DFT results

When CdIn₁₅Se₁₆ [P3m1, No. 156] is calculated with r²SCAN+D4 (remark: doubtful: the moment doesn't fit the electron count, so bands are partly filled on this k-mesh), the maximum local spin moment is 0.040 μ_B.
When a neutral Ti-on-Hf antisite defect (Ti_Hf) in ordered Hf₀.₅Ti₁.₅C [P3̄m1, No. 164] (36 atoms per supercell) is calculated with DFT (PBEsol), the electronic density of states near the Fermi level (within about 0.4 eV) is 0.839 states/eV per atom.
We ran DFT (PBEsol) on P on the Se site (P_Se) (next to 3 Mg and 3 Pb) in MgPbSe₂ [C2/m, No. 12] (sublattice concentration 1/16) (remark: doubtful: it relaxed to a cell whose proportions differ from the given one's by over 8%) and found that its ΔE_sub is 1.8 eV.
When a neutral Ni-on-La antisite defect (Ni_La) in La₂Ni₃AuAs₄ [P4̄m2, No. 115] (30-atom cell, chemical potentials of the pure elements) is calculated with PET-OMat-S (machine-learned potential), the E_f is 4.7 eV.